First-principles data

With r²SCAN, we obtain for InAs (F-43m) with Si on 1.56% of the In sites (2.8×10²⁰ cm⁻³) (periodic array of neutral dopants, at the undoped r2SCAN+rVV10 lattice, no spin-orbit coupling) (remark: the same calculation in HSE06 missed its lab check; the Fermi level is uncertain; the sampled k-points may miss some valleys) a Fermi level above the valence band edge of 1.287 eV and a rise of the absorption edge of 1.249 eV. Calculations on ZnO (P63mc) at a doping level of 2.6×10²¹ cm⁻³ (6.25% substitution of Zn by Ti) (regularly spaced neutral dopants, constrained to the pristine r2SCAN cell, no SO coupling) with HSE06 on r²SCAN geometries (remark: this method missed its lab check) yield a Fermi level above the valence band edge of 4.112 eV, a rise of the absorption edge of 1.824 eV, an optical effective mass of the electrons of 0.545 m_e and a unscreened plasma energy of 2.59 eV. With LAK on r²SCAN geometries, we obtain for Sb-doped InGaZnO4 (R3m, 6.25% of Zn sites, 7.7×10²⁰ cm⁻³) (Ga and Zn on separate crystal planes, periodically arranged neutral dopants, cell fixed to the undoped r2SCAN one, site point group m, spin-orbit interaction omitted) (remark: the same calculation in HSE06 missed its lab check; the Fermi level is uncertain) a Fermi level above the valence band edge of 3.092 eV and a rise of the absorption edge of 1.122 eV. Calculations on Si3Ge (P-4m2) with Sb on 12.5% of the Ge sites (1.5×10²¹ cm⁻³) (ordered alloy, periodic array of neutral dopants, at the undoped r2SCAN lattice, no spin-orbit coupling) with HSE06 on r²SCAN geometries (remark: this method missed its lab check; the sampled k-points may miss some valleys) yield a Fermi level above the valence band edge of 1.354 eV, an optical effective mass of the electrons of 0.432 m_e and a unscreened plasma energy of 2.19 eV. Calculations on P-doped 4H-SiC (P6₃mc, 0.781% of Si sites substituted, 3.8×10²⁰ cm⁻³) (periodically repeated neutral dopants, k site coordinated by 4 C, r2SCAN lattice constants of the pristine host, site symmetry 3m, no SOC) with LAK on r²SCAN geometries (remark: the same calculation in HSE06 missed its lab check; another form is close in energy, and other methods may prefer it) yield a Fermi level above the valence band edge of 3.184 eV, an optical effective mass of the electrons of 0.425 m_e and a unscreened plasma energy of 1.11 eV. Calculations on Si-doped InGaZnO4 (R3m, 6.25% of Zn sites, 7.7×10²⁰ cm⁻³) (Ga and Zn on separate crystal planes, periodically arranged neutral dopants, cell fixed to the undoped r2SCAN one, site point group m, spin-orbit interaction omitted) with LAK on r²SCAN geometries (remark: the same calculation in HSE06 missed its lab check) yield a Fermi level above the valence band edge of 3.354 eV, a rise of the absorption edge of 1.399 eV, an optical effective mass of the electrons of 0.499 m_e and a unscreened plasma energy of 2.06 eV. Calculations on GaN (P63mc) at a doping level of 1.2×10²¹ cm⁻³ (2.78% substitution of Ga by Sn) (regularly spaced neutral dopants, constrained to the pristine r2SCAN cell, no SO coupling) with LAK on r²SCAN geometries (remark: the same calculation in HSE06 missed its lab check) yield a Fermi level above the valence band edge of 3.789 eV, a rise of the absorption edge of 1.273 eV, an optical effective mass of the electrons of 0.495 m_e and a unscreened plasma energy of 1.84 eV. With HSE06 on r²SCAN geometries, we obtain for bulk InP (F-43m) in which Si substitutes for 6.25% of the In (N_Si = 1.2×10²¹ cm⁻³) (periodic impurity array (q = 0), undoped r2SCAN+rVV10 latt. params., w/o SOC) (remark: this method missed its lab check; the sampled k-points may miss some valleys) a Fermi level above the valence band edge of 2.291 eV, a rise of the absorption edge of 1.034 eV, an optical effective mass of the electrons of 0.304 m_e and a unscreened plasma energy of 2.36 eV. With HSE06 on r²SCAN geometries, we obtain for Te-doped InP (F-43m, 7.3×10²⁰ cm⁻³, 3.7% of P sites substituted) (periodic impurity array (q = 0), undoped r2SCAN+rVV10 latt. params., w/o SOC) (remark: this method missed its lab check; the sampled k-points may miss some valleys) a Fermi level above the valence band edge of 2.382 eV, a rise of the absorption edge of 1.088 eV, an optical effective mass of the electrons of 0.271 m_e and a unscreened plasma energy of 1.92 eV. With r²SCAN, we obtain for SnO2 (P42/mnm) heavily doped with As to 1.7×10²¹ cm⁻³ (6.25% substitution of Sn) (regularly spaced neutral dopants, constrained to the pristine r2SCAN cell, no SO coupling) (remark: the same calculation in HSE06 missed its lab check; the Fermi level is uncertain) a Fermi level above the valence band edge of 2.683 eV and a rise of the absorption edge of 1.133 eV. With r²SCAN, we obtain for GaN (P63mc) with Ge on 6.25% of the Ga sites (2.7×10²¹ cm⁻³) (periodic array of neutral dopants, at the undoped r2SCAN lattice, no spin-orbit coupling) (remark: the same calculation in HSE06 missed its lab check; the Fermi level is uncertain) a Fermi level above the valence band edge of 4.010 eV and a rise of the absorption edge of 2.009 eV. With TASK on r²SCAN geometries, we obtain for P-4m2 Si3Ge doped with 1.5×10²¹ cm⁻³ As (12.5% of the Ge sites) (ordered alloy, periodically repeated neutral dopants, lattice constants fixed at the undoped r2SCAN values, no SOC) (remark: the same calculation in HSE06 missed its lab check; the sampled k-points may miss some valleys) a Fermi level above the valence band edge of 1.301 eV, an optical effective mass of the electrons of 0.452 m_e and a unscreened plasma energy of 2.14 eV. Calculations on SnO2:W (P42/mnm, 3.12% of Sn sites, [W] = 8.6×10²⁰ cm⁻³) (regularly spaced neutral dopants, constrained to the pristine r2SCAN cell, no SO coupling) with r²SCAN (remark: the same calculation in HSE06 missed its lab check; the Fermi level is uncertain) yield a Fermi level above the valence band edge of 2.939 eV and a rise of the absorption edge of 1.316 eV. With TASK on r²SCAN geometries, we obtain for Hf-doped InGaZnO4 (R3m, 11.1% of Ga sites substituted, 1.4×10²¹ cm⁻³) (Ga/Zn layer-ordered crystal, periodic neutral dopants, pristine r2SCAN cell, no SOC) (remark: the same calculation in HSE06 missed its lab check) a Fermi level above the valence band edge of 3.959 eV, a rise of the absorption edge of 1.304 eV, an optical effective mass of the electrons of 0.479 m_e and a unscreened plasma energy of 1.98 eV. Calculations on β-Ga2O3 (C2/m) with Ta on 8.33% of the Ga sites (3.2×10²¹ cm⁻³) (periodic array of neutral dopants, site beside 6 O, at the undoped r2SCAN lattice, no spin-orbit coupling) with r²SCAN (remark: the same calculation in HSE06 missed its lab check; the band is ill-defined, so it's taken as rigid; dopant states pin the Fermi level, so the carrier count is an estimate) yield a Fermi level above the valence band edge of 4.736 eV and a rise of the absorption edge of 1.777 eV. Calculations on heavily doped β-Ga2O3 (C2/m) in which H occupies 1.67% of the O positions (N_H = 9.5×10²⁰ cm⁻³) (periodically repeated neutral dopants, site with 3 Ga neighbors (1 tetrahedrally coordinated), r2SCAN lattice constants of the pristine host, site symmetry m, no SOC) with TASK on r²SCAN geometries (remark: the same calculation in HSE06 missed its lab check; another form is close in energy, and other methods may prefer it; the Fermi level is uncertain) yield a Fermi level above the valence band edge of 4.923 eV and a rise of the absorption edge of 0.876 eV.